Computed values

| Compound | Space group | System | Theory | Result |
|---|---|---|---|---|
| Ta₃W₃Mo₂ | Amm2, No. 38 | niobium-on-tantalum substitution (Nb(Ta)) (next to 2 Mo, 2 Ta and 4 W), substitution level 1/12 | PET-MAD-S 1.6 (machine-learned potential) | substitutional energy 0.09 eV |
| Zr2S3 | C2/m | neutral S vacancy (site 2 of 2), 30-atom cell, S-rich | PET-OMat-S (machine-learned potential) | formation energy E_f 3.40 eV |